DFT results

Al5 Fe4 Ga1 (space group Pmmm, #47) by r2SCAN -> ΔE$_f$ -0.14 eV atom⁻¹
Pr3 Ru2 Tm2 (space group C2/c, #15) by r2SCAN -> ΔE$_f$ -0.27 eV atom⁻¹
Pb2Lu5Ta17O54 (space group P1) by r2SCANh -> ΔE$_f$ -3.08 eV atom⁻¹
Cu3 Ge2 Nb2 O12 (space group C2/m, #12) by r2SCAN+U -> ΔE$_f$ -1.92 eV atom⁻¹